Compound; Case; Method; Remark; Result
Ta(NH3)I5* → TaI5* + NH3* on the N-terminated ε-TaN(10-11) surface; -; RPBE//rev-vdW-DF2; "the path may rise further; only an estimate, as no saddle converged; a reactant or product has no intact minimum; further bonds break past the saddle; the top lies below the separated reactants or products"; activation barrier from the adsorbed reactant -0.02 eV
hydroxylated monoclinic HfO2 (-111) facet with 2.3 terminal OH and 2.3 μ-OH groups per nm²; "Cl atom (in Cl4W; bonded to W) of the adsorbed product of the step O-H* + WCl5 → O-WCl4* + HCl, adsorbate coverage of 0.76 per nm²"; PBEsol ΔSCF on r2SCAN+rVV10 geometries; "its lab check passed, but had no case like this; the product may have lower forms"; core-level Cl 2p3/2 binding energy (from the vacuum level of the adsorbate-free surface, calibrated to one measured line) 203.49 eV
a single In adatom at an A step (with a square microfacet) of Au(111); -; transition-state theory on r2SCAN+rVV10; "this method missed its lab check on barriers; only a scale, as the barrier is under 3 kT"; "rate per path of descending the step by a hop (250 °C) 6.3e+10 s⁻¹; rate per path of descending the step by a hop (400 °C) 1.1e+11 s⁻¹"
[Co(C10H13N2O8)(H2O)]⁻(aq); "octahedral, quartet, ligand bound by 2 amine N and 3 carboxyl O, protonated at carboxyl O; ligand, in any protonation state: ethylenediaminetetraacetate"; ωB97M-V/SMD//B3LYP-D4 with 12 explicit outer waters; -; total intrinsic atomic orbital charge on the outer waters -0.39 e